{"compound": "hexagonal boron nitride", "system": "carbon replacing boron next to magnesium replacing boron, at the measured lattice, charge 0, C1 symmetry", "method": "r2SCAN meta-GGA", "smallest bond length r(C–N) at the defect centre [Å]": 1.303, "total spin magnetic moment [Bohr magnetons]": 0}
{"compound": "β-Si3N4(0001) surface with 6.0 NH2 and 6.0 NH groups per nm²", "system": "C atom (in C8H21N3Ta; bonded to N and 3 C) of the adsorbed product of the step N-Ta(NtBu)(NEt2)2* + NH3 → N-Ta(NtBu)(NH2)(NEt2)* + HNEt2 (earlier: Ta(NtBu)(NEt2)3 binds at N-H and loses NEt2 as HNEt2), coverage 0.67 per nm²", "method": "r2SCAN+rVV10", "remark": "the product may have lower forms", "C–N bond length [Å]": 1.44, "d_min(C–C) [Å]": 1.53, "longest C–C bond length [Å]": 1.54, "height z (z = 0 at the top heavy atom of the adsorbate-free surface) [Å]": 3.4}